Computed values

1. AsSbSeTe₂ (R3m): DFT (LDA) (remark: doubtful: the gap is so narrow that the bands may be inverted) m_e* 0.12 m_e
2. ordered Mg₀.₅Zn₀.₅O (Cm): DFT-PBEsol m_e* 0.26 m_e
3. ordered AlP₀.₅As₀.₅ (R3m): DFT-PBE m_e* 0.33 m_e
4. CuBiSbCl (R3m), at 1 GPa: PBE+D3(BJ) m_e* 0.26 m_e
5. YGa₂N₃ (C2/c), fixed YSc₂N₃ cell: DFT-PBEsol m_e* 0.11 m_e
6. W3MoSe4Te4 (Pmm2), +1% uniaxial strain along [001]: PBE+D3(BJ) (remark: doubtful) m_e* 0.60 m_e
7. LaGaTe₃ (P3m1): PBE+D3(BJ) m_e* 0.67 m_e
8. Na₄AgCl₅ (Immm): DFT-PBE m_e* 0.45 m_e
9. CdI2-type HfS₂, -3% biaxial strain parallel to (0001): DFT (LDA) m_e* 0.36 m_e
10. CaAl₂ZrO₆ (P4/mmm): DFT-r2SCAN m_e* 0.64 m_e
11. KLaNBr (R3m): r2SCAN+D4 m_e* 0.47 m_e
12. BaSrZr₂O₆ (P4/mmm): DFT-PBEsol m_e* 0.49 m_e
13. PbHfO₃ (Amm2), +2.4% biaxial strain parallel to (100): DFT-PBEsol m_e* 0.35 m_e
14. YInGa₄Al₂N₈ (Pm), +2.4% axial strain along [100] at fixed cross-section: GLLB-SC m_e* 0.21 m_e
15. Bi₃SbS₆ (R3̄m): PBE+D3(BJ) m_e* 0.19 m_e
16. Sr₂HfZrO₆ (P4/mmm): DFT-PBE m_e* 0.52 m_e
17. ordered Mg₀.₃₇₅Zn₀.₆₂₅O (Cm), -2.25% biaxial strain parallel to (100): DFT-PBEsol m_e* 0.23 m_e
18. Ba₄PbTi₅O₁₅ (P4/mmm), under uniaxial strain of -1.5% in the [110] direction: DFT-PBE m_e* 0.64 m_e
19. YScInN₃ (I4mm), +2% biaxial strain in (100), no Poisson relaxation: rev-vdW-DF2 (remark: doubtful) m_e* 0.31 m_e
20. Cs2RbI3 (I4/mmm): DFT-PBE m_e* 0.36 m_e
21. BaBiO₂Cl (Cmcm), +2% biaxial strain in (001), no Poisson relaxation: DFT (LDA) m_e* 0.84 m_e
22. GeO2 (C2/c): DFT-PBEsol m_e* 0.47 m_e
23. Sr₂TiSnO₆ (P4/mmm), under 2 GPa pressure: DFT-PBEsol (remark: doubtful) m_e* 0.63 m_e
24. CuSc₂Al₃O₈ (P1): DFT-PBEsol m_e* 0.50 m_e
25. Sr₂OCl₂ (Cmmm): DFT-PBE m_e* 0.55 m_e
26. Pb₂HfTiO₆ (P4mm), +0.8% biaxial strain parallel to (001): DFT-PBE (remark: doubtful) m_e* 0.87 m_e
27. cristobalite-type BPO4 (I-4), +0.5% uniaxial strain along [100]: DFT-PBE m_e* 0.58 m_e
28. Ca₃NSb (Pm3̄m), fixed Ca₃NBi cell: DFT (LDA) m_e* 0.14 m_e
29. PtPdSe2S2 (P-1), -1% uniaxial strain along [001]: rev-vdW-DF2 (remark: doubtful: the gap is so narrow that the bands may be inverted) m_e* 0.80 m_e
30. SnSi₂ (Imm2): DFT-PBE (remark: doubtful: the gap is so narrow that the bands may be inverted) m_e* 0.23 m_e
31. Sc₂InGaO₆ (R3), +1.5% biaxial strain parallel to (0001): DFT (LDA) m_e* 0.44 m_e
32. LiFeHf₂O₆ (Amm2): DFT-PBEsol (remark: not the ground state; doubtful) m_e* 3.62 m_e